Simulation summary

compound, case, method, remark, result
low-density a-InGaZnO4 (ρ = 5.24 g/cm³), "O atom (neighbours Ga at 1.89 Å (which has 4 O), Ga at 2.00 Å (3 O), In at 2.16 Å (5 O); 2.86 Å from the defect) at an O vacancy (charge 0; the missing O was bonded to 1 Ga and 2 Zn; nearest metals Ga at 1.4 Å, Zn at 1.6 Å, Zn at 2.4 Å, Zn at 3.2 Å and In at 3.5 Å)", LAK with a full core hole on r2SCAN geometries, such values missed their lab check; a learned potential made the glass, oxygen K-edge absorption threshold shift ΔE relative to the same atom in the absence of the defect -0.71 eV; centre-of-gravity shift of the O K-edge absorption spectrum with respect to the same atom in the defect-free cell -0.10 eV
amorphous In-Ga-Zn oxide (In:Ga:Zn = 1:3:6), "O atom (neighbours Zn at 1.86 Å (which has 3 O), Ga at 1.89 Å (4 O), Zn at 1.95 Å (3 O), Zn at 2.17 Å (3 O); 2.7 Å from the defect) at an O vacancy (charge 0; the missing O was bonded to 1 Ga and 2 Zn; nearest metals Zn at 1.6 Å, Ga at 1.6 Å, Zn at 2.2 Å, Zn at 2.6 Å and Ga at 3.3 Å)", LAK with a full core hole on r2SCAN geometries, such values missed their lab check; a learned potential made the glass, oxygen K-edge absorption threshold shift ΔE relative to the same atom in the absence of the defect -0.29 eV; centre-of-gravity shift of the O K-edge absorption spectrum with respect to the same atom in the defect-free cell 0.03 eV
amorphous In-Ga-Zn-O (In:Ga:Zn = 4:2:3), "O atom (of a hydroxyl; neighbours Zn at 1.89 Å (which has 4 O), Zn at 1.93 Å (4 O); H at 0.977 Å; 0.98 Å from the defect) at interstitial H (charge +1; as a hydroxyl; nearest metals Zn at 2.4 Å, Zn at 2.5 Å, Zn at 2.6 Å, In at 2.8 Å and In at 3.6 Å)", r2SCAN with a full core hole, such values missed their lab check; a learned potential made the glass; includes a lasting rearrangement of the glass, oxygen K-edge absorption threshold shift ΔE relative to the same atom in the absence of the defect 2.08 eV; centre-of-gravity shift of the O K-edge absorption spectrum with respect to the same atom in the defect-free cell 1.01 eV
amorphous In-Ga-Zn-O (In:Ga:Zn = 1:1:2), "O atom (neighbours Ga at 1.84 Å (which has 4 O), Zn at 2.01 Å (3 O), Zn at 2.10 Å (4 O), In at 2.21 Å (6 O); 3.74 Å from the defect) at an O vacancy (charge +2; the missing O was bonded to 3 In and 1 Zn; nearest metals In at 2.1 Å, In at 2.2 Å, Zn at 2.4 Å, In at 2.8 Å and Zn at 3.5 Å)", r2SCAN with half a core hole, such values missed their lab check; a learned potential made the glass; includes a lasting rearrangement of the glass, oxygen K-edge absorption threshold shift ΔE relative to the same atom in the absence of the defect -0.24 eV; centre-of-gravity shift of the O K-edge absorption spectrum with respect to the same atom in the defect-free cell 0.22 eV
amorphous In-Ga-Zn-O (In:Ga:Zn = 1:2:1), O atom (of those within 4 Å) whose 1s level changes most at an O vacancy (charge 0), LAK with a full core hole on r2SCAN geometries, such values missed their lab check; a learned potential made the glass; some sites include a lasting rearrangement of the glass, "site-averaged O K-edge onset shift ΔE_onset (16 sites, relative to the same atom in the defect-free cell) -0.24 eV; displacement of the oxygen K-edge absorption threshold energy from the same atom's defect-free value, minimum over 16 sites -0.86 eV; shift in the O K-edge onset energy relative to the same atom in the defect-free structure, highest value among 16 sites 0.24 eV; 1σ dispersion of the change in onset position of the oxygen K absorption edge over 16 sites 0.30 eV; ΔE_onset at the O K absorption edge (same atom, with defect minus without), mean over the 4 sites with 2 Ga + 1 Zn coordination -0.13 eV; shift of the onset of the O K-edge absorption (relative to the same atom without the defect, mean over the 4 sites where it's bonded to 1 In, 1 Ga and 1 Zn) -0.44 eV"
amorphous In-Ga-Zn-O (In:Ga:Zn = 3:1:1), "O atom (neighbours Ga at 1.88 Å (which has 4 O), In at 2.13 Å (5 O), In at 2.20 Å (5 O), In at 2.59 Å (4 O); 2.74 Å from the defect) at an O vacancy (charge 0; the missing O was bonded to 2 In and 1 Zn; nearest metals In at 2.0 Å, Zn at 2.1 Å, In at 2.6 Å, In at 2.7 Å and Ga at 3.4 Å)", r2SCAN with a full core hole, such values missed their lab check; a learned potential made the glass; it may ionize in a larger cell, oxygen K-edge absorption threshold shift ΔE relative to the same atom in the absence of the defect -0.53 eV; centre-of-gravity shift of the O K-edge absorption spectrum with respect to the same atom in the defect-free cell -0.31 eV
amorphous In-Ga-Zn-O (In:Ga:Zn = 2:1:2), "O atom (neighbours Ga at 1.87 Å (which has 5 O), Zn at 1.97 Å (4 O), In at 2.23 Å (5 O), In at 2.31 Å (6 O); 2.96 Å from the defect) at an O vacancy (charge 0; the missing O was bonded to 2 In and 2 Zn; nearest metals Zn at 1.6 Å, Zn at 1.7 Å, In at 1.9 Å, In at 2.6 Å and Ga at 3.4 Å)", r2SCAN with a full core hole, such values missed their lab check; a learned potential made the glass, oxygen K-edge absorption threshold shift ΔE relative to the same atom in the absence of the defect -0.26 eV; centre-of-gravity shift of the O K-edge absorption spectrum with respect to the same atom in the defect-free cell 0.20 eV
amorphous InGaO_x (In/Ga = 1/1), "O atom (of a hydroxyl; neighbours Ga at 2.04 Å (which has 5 O), In at 2.09 Å (6 O); H at 0.982 Å; 0.98 Å from the defect) at interstitial H (charge +1; as a hydroxyl; nearest metals In at 2.7 Å, Ga at 2.7 Å, In at 2.7 Å, Ga at 2.8 Å and In at 2.9 Å)", r2SCAN with a full core hole, such values missed their lab check; a learned potential made the glass; includes a lasting rearrangement of the glass, oxygen K-edge absorption threshold shift ΔE relative to the same atom in the absence of the defect 1.13 eV; centre-of-gravity shift of the O K-edge absorption spectrum with respect to the same atom in the defect-free cell 0.97 eV
amorphous In-Ga-Zn oxide (In:Ga:Zn = 10:1:1), O atom (of those within 4 Å) whose 1s level changes most at an O vacancy (charge 0), r2SCAN with half a core hole, such values missed their lab check; a learned potential made the glass; most sites may ionize in a larger cell; some sites include a lasting rearrangement of the glass, "site-averaged O K-edge onset shift ΔE_onset (14 sites, relative to the same atom in the defect-free cell) -0.51 eV; displacement of the oxygen K-edge absorption threshold energy from the same atom's defect-free value, minimum over 14 sites -1.02 eV; shift in the O K-edge onset energy relative to the same atom in the defect-free structure, highest value among 14 sites 0.08 eV; 1σ dispersion of the change in onset position of the oxygen K absorption edge over 14 sites 0.27 eV; ΔE_onset at the O K absorption edge (same atom, with defect minus without), mean over the 3 sites with 2 In + 1 Ga coordination -0.62 eV; shift of the onset of the O K-edge absorption (relative to the same atom without the defect, mean over the 5 sites where it's bonded to 4 In) -0.44 eV"
amorphous In-Ga-Zn-O (In:Ga:Zn = 4:1:1), "O atom (of a hydroxyl; neighbours In at 2.12 Å (which has 6 O), In at 2.12 Å (5 O), In at 2.38 Å (6 O); H at 0.978 Å; 0.98 Å from the defect) at interstitial H (charge +1; as a hydroxyl; nearest metals In at 2.3 Å, In at 2.6 Å, Zn at 2.6 Å, In at 2.6 Å and In at 2.8 Å)", r2SCAN with half a core hole, such values missed their lab check; a learned potential made the glass, oxygen K-edge absorption threshold shift ΔE relative to the same atom in the absence of the defect 2.50 eV; centre-of-gravity shift of the O K-edge absorption spectrum with respect to the same atom in the defect-free cell 1.61 eV
amorphous Ga2O3, "O atom (of a hydroxyl; neighbours Ga at 1.84 Å (which has 4 O), Ga at 1.87 Å (5 O); H at 1.006 Å; 1.01 Å from the defect) at interstitial H (charge +1; as a hydroxyl; nearest metals Ga at 2.3 Å, Ga at 2.4 Å, Ga at 2.4 Å, Ga at 2.8 Å and Ga at 3.0 Å)", LAK with a full core hole on r2SCAN geometries, such values missed their lab check; a learned potential made the glass, oxygen K-edge absorption threshold shift ΔE relative to the same atom in the absence of the defect 2.48 eV; centre-of-gravity shift of the O K-edge absorption spectrum with respect to the same atom in the defect-free cell 1.32 eV
amorphous In-Ga-Zn-O (In:Ga:Zn = 1:3:2), "O atom (neighbours Ga at 1.94 Å (which has 4 O), Ga at 1.94 Å (4 O), Zn at 2.11 Å (4 O), In at 2.24 Å (5 O); 3.72 Å from the defect) at an O vacancy (charge +2; the missing O was bonded to 2 In, 1 Ga and 1 Zn; nearest metals Ga at 2.1 Å, In at 2.3 Å, Zn at 2.5 Å, In at 2.7 Å and Ga at 3.6 Å)", r2SCAN with half a core hole, such values missed their lab check; a learned potential made the glass; includes a lasting rearrangement of the glass, oxygen K-edge absorption threshold shift ΔE relative to the same atom in the absence of the defect 0.74 eV; centre-of-gravity shift of the O K-edge absorption spectrum with respect to the same atom in the defect-free cell -0.01 eV
amorphous InZnO_x (In/Zn = 1/3), hydroxyl's O at interstitial H (charge +1), LAK with a full core hole on r2SCAN geometries, such values missed their lab check; a learned potential made the glass; some sites include a lasting rearrangement of the glass, "site-averaged O K-edge onset shift ΔE_onset (15 sites, relative to the same atom in the defect-free cell) 1.79 eV; displacement of the oxygen K-edge absorption threshold energy from the same atom's defect-free value, minimum over 15 sites 1.26 eV; shift in the O K-edge onset energy relative to the same atom in the defect-free structure, highest value among 15 sites 2.08 eV; 1σ dispersion of the change in onset position of the oxygen K absorption edge over 15 sites 0.24 eV; ΔE_onset at the O K absorption edge (same atom, with defect minus without), mean over the 3 sites with 1 In + 2 Zn coordination 1.95 eV; shift of the onset of the O K-edge absorption (relative to the same atom without the defect, mean over the 9 sites where it's bonded to 3 Zn) 1.86 eV"
amorphous In-Ga-Zn oxide (In:Ga:Zn = 5:1:3), "O atom (of a hydroxyl; neighbours Zn at 2.03 Å (which has 4 O), In at 2.36 Å (6 O), In at 2.39 Å (6 O); H at 0.969 Å; 0.97 Å from the defect) at interstitial H (charge +1; as a hydroxyl; nearest metals Zn at 2.4 Å, In at 2.7 Å, Ga at 2.8 Å, In at 2.8 Å and Zn at 3.0 Å)", r2SCAN with half a core hole, such values missed their lab check; a learned potential made the glass, oxygen K-edge absorption threshold shift ΔE relative to the same atom in the absence of the defect 1.92 eV; centre-of-gravity shift of the O K-edge absorption spectrum with respect to the same atom in the defect-free cell 0.78 eV
non-crystalline In2O3, "O atom (of a hydroxyl; neighbours In at 2.14 Å (which has 5 O), In at 2.25 Å (6 O); H at 0.989 Å; 0.99 Å from the defect) at interstitial H (charge +1; as a hydroxyl; nearest metals In at 2.7 Å, In at 2.7 Å, In at 2.8 Å, In at 3.1 Å and In at 3.3 Å)", LAK with a full core hole on r2SCAN geometries, such values missed their lab check; a learned potential made the glass; includes a lasting rearrangement of the glass, oxygen K-edge absorption threshold shift ΔE relative to the same atom in the absence of the defect 1.92 eV; centre-of-gravity shift of the O K-edge absorption spectrum with respect to the same atom in the defect-free cell 1.28 eV
amorphous InZnO_x (In/Zn = 1/1), "O atom (of a hydroxyl; neighbours Zn at 2.08 Å (which has 4 O), Zn at 2.08 Å (4 O), Zn at 2.23 Å (4 O); H at 0.971 Å; 0.97 Å from the defect) at interstitial H (charge +1; as a hydroxyl; nearest metals Zn at 2.5 Å, Zn at 2.6 Å, Zn at 2.6 Å, Zn at 2.7 Å and Zn at 2.7 Å)", r2SCAN with half a core hole, such values missed their lab check; a learned potential made the glass; the structure isn't a minimum in HSE06; includes a lasting rearrangement of the glass, oxygen K-edge absorption threshold shift ΔE relative to the same atom in the absence of the defect 2.29 eV; centre-of-gravity shift of the O K-edge absorption spectrum with respect to the same atom in the defect-free cell 1.22 eV